DFT results

B3P2As (I-4m2), [100] axis strained uniaxially by -0.5% by r2SCAN+D3(BJ) => directionally averaged hole effective mass (harmonic mean) 0.248 mₑ, total energy per atom referenced to zero strain 0.441 meV atom⁻¹, uniaxial tensile stress (negative in compression) -1.931 GPa
CaPbZr2O6 (Amm2) by DFT (PBEsol) => directionally averaged hole effective mass (harmonic mean) 0.687 mₑ, modulus of rigidity (Hill average) 59.63 GPa, VRH-averaged elastic modulus E 153.8 GPa, Poisson's ratio (Voigt–Reuss–Hill average) 0.290, v_L (polycrystal) 5.633 km s⁻¹
Mg4SSeTe2 (Pm), 1.5 GPa by DFT (PBE) (remark: doubtful) => directionally averaged hole effective mass (harmonic mean) 0.626 mₑ
Ga2B2N3P (Pmm2), 2 GPa by GLLB-SC => directionally averaged hole effective mass (harmonic mean) 1.307 mₑ
Zn2As2O7 (C2/m), [010] axis strained uniaxially by -1% by DFT (PBE) => directionally averaged hole effective mass (harmonic mean) 1.618 mₑ, total energy per atom referenced to zero strain 0.240 meV atom⁻¹, uniaxial tensile stress (negative in compression) -0.927 GPa
Sr2GeMnO6 (P-3m1), 6 GPa by DFT (PBEsol) (remark: not the ground state) => directionally averaged hole effective mass (harmonic mean) 2.622 mₑ, highest spin magnetic moment among all atomic sites 2.340 μ_B
spinel MgGa2O4, biaxially strained by -1% in the (001) plane by mBJ (remark: doubtful) => directionally averaged hole effective mass (harmonic mean) 1.701 mₑ
ScAl2N3 (Cm), on the lattice of GaAl2N3 by DFT (PBE) (remark: doubtful) => directionally averaged hole effective mass (harmonic mean) 4.325 mₑ
InAl3O6 (R3) by DFT (PBEsol) => directionally averaged hole effective mass (harmonic mean) 2.101 mₑ, modulus of rigidity (Hill average) 116.6 GPa, VRH-averaged elastic modulus E 296.1 GPa, C11 407.8 GPa, C12 160.4 GPa
CdHfCl6 (R-3m) by rev-vdW-DF2 => directionally averaged hole effective mass (harmonic mean) 3.810 mₑ
Ga3N3H2, atomically thin sheet by DFT (PBEsol) => directionally averaged hole effective mass (harmonic mean) 1.422 mₑ
Ga6Se5S, sheet by r2SCAN meta-GGA (remark: doubtful) => directionally averaged hole effective mass (harmonic mean) 3.319 mₑ
MnBiS2Cl (C2/m), biaxially strained by +3% in the (001) plane by BLYP+U (remark: doubtful) => directionally averaged hole effective mass (harmonic mean) 0.710 mₑ
Mg3Zn3S5Se (P3m1), [11-20] axis strained uniaxially by -0.75% by r2SCAN meta-GGA => directionally averaged hole effective mass (harmonic mean) 0.501 mₑ, total energy per atom referenced to zero strain 0.308 meV atom⁻¹, uniaxial tensile stress (negative in compression) -0.578 GPa
PbSrSn2O6 (P-6m2) by DFT (PBEsol) (remark: doubtful) => directionally averaged hole effective mass (harmonic mean) 1.228 mₑ
spinel MgRh2O4 (Fd-3m) by r2SCAN meta-GGA => directionally averaged hole effective mass (harmonic mean) 2.589 mₑ